According to r2SCAN+rVV10, BiLa₃Cs₄S₈ [R-3m] has a mean Cs Bader volume of 37.3 Å^3, a mean La Bader volume of 21.6 Å^3, a mean Bi Bader volume of 23.1 Å^3 and a mean S Bader volume of 33.9 Å^3.
According to r²SCAN, AuPdCa₄ [P4/mmm] has a mean Ca Bader volume of 17.8 Å^3, a mean Pd Bader volume of 52.7 Å^3 and a mean Au Bader volume of 55.7 Å^3.
At the r²SCAN level, ScAuGeS₃ [Cmcm] shows a mean Au Bader volume of 23.7 Å^3, a mean Sc Bader volume of 10.1 Å^3, a mean Ge Bader volume of 16.4 Å^3 and a mean S Bader volume of 25.0 Å^3.
At the r²SCAN level, Cu2Au4Zn [I4/mmm] shows a mean Cu Bader volume of 10.9 Å^3, a mean Au Bader volume of 20.3 Å^3 and a mean Zn Bader volume of 11.2 Å^3.
According to r2SCAN+U, NiBe₂Yb₂Si₂O₁₀ [P2₁/c] has a mean Yb Bader volume of 12.2 Å^3, a mean Be Bader volume of 1.3 Å^3, a mean Ni Bader volume of 9.2 Å^3, a mean Si Bader volume of 2.7 Å^3 and a mean O Bader volume of 12.9 Å^3.
According to r2SCAN+rVV10, IrCuRb₂Cl₆ [P-3m1] has a mean Rb Bader volume of 27.3 Å^3, a mean Cu Bader volume of 11.6 Å^3, a mean Ir Bader volume of 14.6 Å^3 and a mean Cl Bader volume of 27.2 Å^3.
At the r2SCAN+U+rVV10 level, MoRb₂Cl₆ [R-3m] shows a mean Rb Bader volume of 26.8 Å^3, a mean Mo Bader volume of 12.2 Å^3 and a mean Cl Bader volume of 29.6 Å^3.
According to r²SCAN, MgLa₂Ge₆ [C2/m] has a mean La Bader volume of 23.2 Å^3, a mean Mg Bader volume of 6.4 Å^3 and a mean Ge Bader volume of 25.2 Å^3.
According to r²SCAN, Ce₂S₃F [Ibam] has a mean Ce Bader volume of 18.9 Å^3, a mean S Bader volume of 28.8 Å^3 and a mean F Bader volume of 17.6 Å^3.
According to r²SCAN, Mn5Ga [Cmmm] has a mean Mn Bader volume of 14.1 Å^3 and a mean Ga Bader volume of 17.4 Å^3.
According to r²SCAN, Zr₂Y₂S₇ [Imm2] has a mean Y Bader volume of 14.0 Å^3, a mean Zr Bader volume of 12.7 Å^3 and a mean S Bader volume of 23.6 Å^3.
At the r2SCAN+rVV10 level, La₄CaTe₅ [I4/m] shows a mean Ca Bader volume of 14.8 Å^3, a mean La Bader volume of 24.9 Å^3 and a mean Te Bader volume of 43.8 Å^3.
According to r²SCAN, FeMnHf₂ [Fm-3m] has a mean Hf Bader volume of 15.8 Å^3, a mean Mn Bader volume of 18.2 Å^3 and a mean Fe Bader volume of 18.7 Å^3.
At the r²SCAN level, Ni₁₅CrGe₄ [P4/mmm] shows a mean Cr Bader volume of 9.6 Å^3, a mean Ni Bader volume of 10.7 Å^3 and a mean Ge Bader volume of 12.3 Å^3.
At the r2SCAN+rVV10 level, GaRb₅Cl₆ [C2/m] shows a mean Rb Bader volume of 28.5 Å^3, a mean Ga Bader volume of 26.5 Å^3 and a mean Cl Bader volume of 38.3 Å^3.
At the r2SCAN+rVV10 level, BiBa₄SbAt₂ [P2/m] shows a mean Ba Bader volume of 31.9 Å^3, a mean Bi Bader volume of 62.5 Å^3, a mean Sb Bader volume of 60.8 Å^3 and a mean At Bader volume of 62.8 Å^3.
According to r²SCAN, In₂CuRh₃ [P4/mmm] has a mean Rh Bader volume of 17.0 Å^3, a mean Cu Bader volume of 11.2 Å^3 and a mean In Bader volume of 14.4 Å^3.
According to r²SCAN, NbTa₁₄Zr [Cmmm] has a mean Zr Bader volume of 14.8 Å^3, a mean Ta Bader volume of 18.6 Å^3 and a mean Nb Bader volume of 17.6 Å^3.
At the r²SCAN level, ScNi3As2 [C2/m] shows a mean Sc Bader volume of 11.1 Å^3, a mean Ni Bader volume of 12.2 Å^3 and a mean As Bader volume of 17.9 Å^3.
According to r²SCAN, InRhAg₂ [P4/mmm] has a mean Ag Bader volume of 16.7 Å^3, a mean Rh Bader volume of 18.2 Å^3 and a mean In Bader volume of 16.1 Å^3.
According to r²SCAN, NbTi₅Sb₂ [P-4m2] has a mean Ti Bader volume of 13.5 Å^3, a mean Nb Bader volume of 20.7 Å^3 and a mean Sb Bader volume of 27.8 Å^3.
According to r²SCAN, V4Ge2C [Pbam] has a mean V Bader volume of 10.4 Å^3, a mean Ge Bader volume of 18.4 Å^3 and a mean C Bader volume of 11.1 Å^3.
According to r2SCAN+rVV10, ScSrP [P4/nmm] has a mean Sr Bader volume of 33.3 Å^3, a mean Sc Bader volume of 12.8 Å^3 and a mean P Bader volume of 38.9 Å^3.
At the r²SCAN level, NbTa [Pm-3m] shows a mean Ta Bader volume of 18.9 Å^3 and a mean Nb Bader volume of 17.2 Å^3.
At the r2SCAN+rVV10 level, K₂GeI₂Cl₂ [I4/mmm] shows a mean K Bader volume of 22.8 Å^3, a mean Ge Bader volume of 16.2 Å^3, a mean I Bader volume of 56.7 Å^3 and a mean Cl Bader volume of 29.9 Å^3.
According to r²SCAN, Al₅V [P6₃22] has a mean V Bader volume of 14.0 Å^3 and a mean Al Bader volume of 15.3 Å^3.
According to r2SCAN+U, Ni₂MgO₄ [I4₁/a] has a mean Mg Bader volume of 5.2 Å^3, a mean Ni Bader volume of 7.5 Å^3 and a mean O Bader volume of 12.3 Å^3.
According to r²SCAN, VPaSr₂S₆ [P2₁/c] has a mean Sr Bader volume of 19.0 Å^3, a mean Pa Bader volume of 18.4 Å^3, a mean V Bader volume of 10.0 Å^3 and a mean S Bader volume of 28.4 Å^3.
At the r²SCAN level, Y2RhIrGe2 [Pmc21] shows a mean Y Bader volume of 14.8 Å^3, a mean Rh Bader volume of 21.6 Å^3, a mean Ir Bader volume of 24.3 Å^3 and a mean Ge Bader volume of 18.4 Å^3.
According to r²SCAN, Ga₃Pd₄Ca₂Ge [P-4m2] has a mean Ca Bader volume of 14.0 Å^3, a mean Pd Bader volume of 22.7 Å^3, a mean Ga Bader volume of 16.7 Å^3 and a mean Ge Bader volume of 18.9 Å^3.
According to r²SCAN, LiBaGaF6 [P312] has a mean Li Bader volume of 2.9 Å^3, a mean Ba Bader volume of 25.8 Å^3, a mean Ga Bader volume of 6.5 Å^3 and a mean F Bader volume of 15.6 Å^3.
According to r2SCAN+rVV10, Cd₄RbAs₂P [R-3m] has a mean Rb Bader volume of 28.1 Å^3, a mean Cd Bader volume of 22.2 Å^3, a mean As Bader volume of 32.6 Å^3 and a mean P Bader volume of 26.4 Å^3.